Simulation summary

We ran DFT (PBEsol) on the band of the Si-O stretch of OH bonded to Si (the lower in wavenumber of 2 such; one mode per cell) at the reacting site after the step O-H* + O-MoOCl3* → (O)2MoOCl2* + HCl (earlier: MoOCl4 binds at O-H and loses Cl as HCl) on amorphous SiO2 with 4.1 OH per nm² (1.5 nm² cell) (remark: such values missed their lab check in r2SCAN+rVV10; one small patch, and a learned potential made the glass; another conformer than in r2SCAN+rVV10; the product may have lower forms) and found that its harmonic wavenumber is 905 cm-1.